Calculated properties

At the r2SCAN on r2SCAN+rVV10 geometries level, a surface Ru atom (bonded to H and 9 Ru; level with the adsorbate-free surface's top heavy atom; one of 4 alike) beside reacted Ru(EtCp)2 (split into C14H16Ru (on Ru) and 2 × H (on Ru)) on Ru(0001) (clean surface) (coverage 0.99 per nm²) (remark: other products may be lower) shows a Bader charge of Ru (ground state) of 0.00 e, a Bader charge of Ru (with the core hole, counting its charge) of -0.28 e and a range of the initial-state Ru 3d5/2 shifts over the like atoms (highest less lowest) of 0.08 eV.